Calculated properties

compound & case & functional & remark & result \\
\hline
gaseous AsH2(iPr) & name: isopropylarsine & binary-encounter-Bethe (BEB) theory on G0W0 levels//ωB97X-D3(BJ) & this method missed its lab check & maximum total electron ionization cross section σ_max 14.0 Å² \\
gaseous SiH3(OCH2CF3) & name: (2,2,2-trifluoroethoxy)silane & binary-encounter-Bethe (BEB) theory on Hartree-Fock orbitals with an ωB97M-V threshold & this method missed its lab check & maximum total electron ionization cross section σ_max 11.1 Å² \\
gaseous TeH(NMe2) & name: (dimethylamido)hydridotellurium & binary-encounter-Bethe (BEB) theory on Hartree-Fock orbitals with an ωB97M-V threshold & this method missed its lab check & maximum total electron ionization cross section σ_max 13.1 Å² \\
gaseous SiH2(NsBu2) & name: (di-sec-butylamido)dihydridosilicon & binary-encounter-Bethe (BEB) theory on Hartree-Fock orbitals with an ωB97M-V threshold & this method missed its lab check & maximum total electron ionization cross section σ_max 26.8 Å² \\
gaseous PbH3 & name: lead trihydride & binary-encounter-Bethe (BEB) theory on G0W0 levels//ωB97X-D3(BJ) & this method missed its lab check; too low, as an outer core shell is left out & maximum total electron ionization cross section σ_max 6.16 Å² \\
gaseous SiH2(NiPr2) & name: (diisopropylamido)dihydridosilicon & binary-encounter-Bethe (BEB) theory on G0W0 levels//ωB97X-D3(BJ) & this method missed its lab check & maximum total electron ionization cross section σ_max 24.4 Å² \\
gaseous Si(CH2Ph)F3 & name: (benzyl)trifluorosilane & binary-encounter-Bethe (BEB) theory on G0W0 levels//ωB97X-D3(BJ) & this method missed its lab check & maximum total electron ionization cross section σ_max 21.5 Å² \\
gaseous Ru(CO)2(NH3) & name: amminedicarbonylruthenium & binary-encounter-Bethe (BEB) theory on G0W0 levels//ωB97X-D3(BJ) & not checked against measurements & maximum total electron ionization cross section σ_max 17.8 Å²; electron energy at the ionization cross section maximum 78 eV \\
gaseous OsOF4 & name: tetrafluorooxoosmium & binary-encounter-Bethe (BEB) theory on G0W0 levels//ωB97X-D3(BJ) & not checked against measurements & maximum total electron ionization cross section σ_max 10.6 Å²; electron energy at the ionization cross section maximum 112 eV \\
gaseous HfCp2(OH)2 & name: bis(cyclopentadienyl)dihydroxohafnium & binary-encounter-Bethe (BEB) theory on G0W0 levels//ωB97X-D3(BJ) & not checked against measurements & maximum total electron ionization cross section σ_max 32.8 Å²; electron energy at the ionization cross section maximum 74 eV \\
gaseous AlMe(PH3) & name: methyl(phosphine)aluminium & binary-encounter-Bethe (BEB) theory on Hartree-Fock orbitals with an ωB97M-V threshold & this method missed its lab check & maximum total electron ionization cross section σ_max 12.2 Å² \\
gaseous Hf(OMe)4(thf) & name: tetramethoxo(tetrahydrofuran)hafnium & binary-encounter-Bethe (BEB) theory on G0W0 levels//ωB97X-D3(BJ) & not checked against measurements & maximum total electron ionization cross section σ_max 37.7 Å²; electron energy at the ionization cross section maximum 80 eV \\